1. anatase titanium(IV) oxide [I4_1/amd], titanium-site cobalt, μ_tot(q = 0) = 3 μB, μ_tot(q = -1) = 4 μB, q = 0 in a metastable atomic configuration: DFT-r2SCAN (remark: the same atoms are lower as another defect; a lower electronic state was found; such energies were too low in their lab check) vertical emission energy if radiative (electron capture at charge 0) 0.67 eV
2. monoclinic hafnium(IV) oxide, hafnium-site niobium adjacent to a hydrogen interstitial, μ_tot(q = +1) = 1 μB, μ_tot(q = 0) = 0 μB, q = +1 in a metastable atomic configuration: HISS (remark: a lower electronic state was found; the host also self-traps holes; such values missed their lab check) vertical emission energy if radiative (hole capture at charge 0) 1.01 eV
3. α-Al2O3 [R-3c], Te on O's site, net spin 1 μB at charge +5 and 0 μB at charge +4, in a metastable form at charge +4: DFT-r2SCAN (remark: it has rearranged away from the named sites; an unsure charge correction; such energies were too low in their lab check) vertical emission energy if radiative (electron capture at charge +5) 4.66 eV, vertical photoionization energy (hole release from charge +5) 2.49 eV
4. HfZrO4 [Pc], Au on Hf's site, net spin 1 μB at charge -4 and 0 μB at charge -5, in a metastable form at charge -4: DFT-HSE06 (remark: one charge is never the lowest (negative U); it has rearranged away from the named sites; an unsure charge correction; the host also self-traps holes; such energies were too low in their lab check) vertical emission energy if radiative (hole capture at charge -5) 2.63 eV, vertical photoionization energy (hole release from charge -4) 4.77 eV
5. monoclinic gallium sesquioxide, oxygen-site nitrogen adjacent to a gallium vacancy defect, Ga site: 4-fold O coordination, mean distance 1.84 Å, O site: 3-fold Ga coordination, mean distance 1.87 Å, net moment 1 μB (q = -1) and 0 μB (q = -2), metastable geometry for q = -1: DD-r2SCAN (remark: one charge is never the lowest (negative U); such values missed their lab check) vertical emission energy if radiative (electron capture at charge -1) 0.62 eV, vertical photoionization energy (electron release from charge -2) 4.15 eV
6. w-aluminium nitride, aluminum-site calcium adjacent to an aluminum vacancy defect, μ_tot(q = -2) = 2 μB, μ_tot(q = -3) = 1 μB, q = -2 in a metastable atomic configuration: DFT-HSE06 (remark: the pair isn't bound at some charges; such energies were too low in their lab check) vertical emission energy if radiative (electron capture at charge -2) 2.19 eV, vertical photoionization energy (electron release from charge -3) 3.61 eV, vertical emission energy if radiative (hole capture at charge -3) 1.98 eV, vertical photoionization energy (hole release from charge -2) 3.40 eV
7. monoclinic zirconium(IV) oxide [P2_1/c], zirconium-site copper, M_tot = 0 μ_B at q = -1, M_tot = 1 μ_B at q = -2: DFT-r2SCAN (remark: the spin is unsure; such energies were too low in their lab check) vertical emission energy if radiative (electron capture at charge -1) 1.97 eV, vertical photoionization energy (electron release from charge -2) 3.80 eV
8. 4H-SiC [P63mc], Mg on Si's site next to Si on C's site, on the hexagonal site of Si and the quasi-cubic site of C, net spin 2 μB at charge +2 and 1 μB at charge +1, in a metastable form at charge +2: DD-r2SCAN (remark: it has rearranged away from the named sites; one charge is never the lowest (negative U); such values missed their lab check) vertical emission energy if radiative (electron capture at charge +2) 1.81 eV, vertical photoionization energy (electron release from charge +1) 3.18 eV, vertical emission energy if radiative (hole capture at charge +1) 0.32 eV, vertical photoionization energy (hole release from charge +2) 1.69 eV